Computed values

| crystal | space group | system | functional | remark | result |
|---|---|---|---|---|---|
| Ir(111)-(2×2) with 0.25 ML of O in fcc sites | - | O atom (bonded to C and Ti, and to Ir of the surface; one of 3 alike) of intact adsorbed Ti(OMe)4, adsorbed at a surface density of 0.98 × 10¹⁴ per cm² | r2SCAN ΔSCF on r2SCAN+rVV10 geometries | its lab check passed, but had no case like this; a bond of the surface opens | O 1s core-level binding energy relative to EF (calibrated against one experimental peak) 530.77 eV |
| Ni2Si | Pnma, no. 62 | Ta substituting for Ni, lowest of the nonequivalent sites, elemental-reference or zero-vacancy-energy bounds for the rich limits, equilibrium with other compounds disregarded | RPBE on r2SCAN geometries | not checked against measurements | defect formation energy of dissolved Ta, Ni-rich chemical potentials, bulk Ta reference 0.98 eV; defect formation energy of dissolved Ta, Si-rich chemical potentials, bulk Ta reference 0.21 eV |
| a-In–Ga–Zn–O with cation ratio In:Ga:Zn = 1:3:6 | - | O atom (bonded to 1 In and 2 Ga at 1.83 to 2.25 Å), defect-free, melt-quenched sample 5 | LAK on r2SCAN geometries | such values missed their lab check; a learned potential made the glass | ¹⁷O quadrupolar coupling constant C_Q 4.45 MHz |
| underdense amorphous InGaZnO4 of density 4.75 g/cm³ | - | H atom (neighbours In at 1.76 Å (which has 3 O), In at 2.37 Å (4 O); nearest O at 2.40 and 2.79 Å) at an O vacancy holding one H (charge 0; as H on metal; the missing O was bonded to 3 In; nearest metals In at 2.2 Å, In at 2.3 Å, In at 2.4 Å, Zn at 3.2 Å and In at 3.7 Å) | LAK on r2SCAN geometries | a learned potential made the glass; it may ionize in a larger cell; this form is never the stable one in HSE06 | s-channel spin population in the atom's projector augmented-wave sphere 0.004 electrons |
| Si transport along the (10-12)/[1-210] symmetric tilt grain boundary in hexagonal close-packed Ru | - | - | r2SCAN | this method missed its lab check | migration energy of the substitutional silicon–ruthenium vacancy complex along [1-210] 2.22 eV; migration energy of the substitutional silicon–ruthenium vacancy complex along [10-1-1] 2.79 eV; Si interstitial/interstitialcy migration energy, [1-210] direction 0.82 eV |
| distorted cubic TaN(100) without adsorbates | - | F atom (bonded to C; F-C 1.35 Å; one of 2 alike) of intact adsorbed hexafluorobutadiene, adsorbed at a surface density of 0.65 × 10¹⁴ per cm² | PBEsol ΔSCF on r2SCAN+rVV10 geometries | not checked against measurements; the thin slab distorts; the surface is metastable, as it has a lower form; the slab is probably too thin, so it may be 0.4 eV off; at best metastable, as a reacted form is lower | EB(F 1s) plus adsorbate-free surface work function, minus EB of F bonded to C in gaseous C4F6 (F–C 1.35 Å) -3.04 eV |
| hydrogen-terminated silicon (110) with one Si-H bond per top-layer atom | - | etch step (*Si)(*SiH)2Si• + CCl4(g) → (*Si)(*SiH)2SiCl + CCl3(g) (the dangling bond taking Cl from CCl4), simulation cell of 1.25 nm² | HSE06-D3(BJ)//r2SCAN+rVV10 | not checked against measurements | initial-state adsorption energy Ead (negative for binding) -0.42 eV; ΔE_rxn with reactants and products at infinite separation -1.39 eV; final-state energy relative to the separated reactants (products still adsorbed) -1.74 eV; energy required to desorb the volatile reaction product 0.34 eV |
| a-In–Ga–Zn–O with cation ratio In:Ga:Zn = 1:1:4 | - | Zn atom (bonded to 4 O; 2.61 Å from the defect) at an O vacancy (charge +2; the missing O was bonded to 1 In and 2 Zn; nearest metals Zn at 1.9 Å, Zn at 2.2 Å, Zn at 2.6 Å, In at 3.0 Å and In at 3.4 Å) | r2SCAN | such values missed their lab check; a learned potential made the glass | ⁶⁷Zn C_Q -13.6 MHz; quadrupole asymmetry parameter η 0.77 |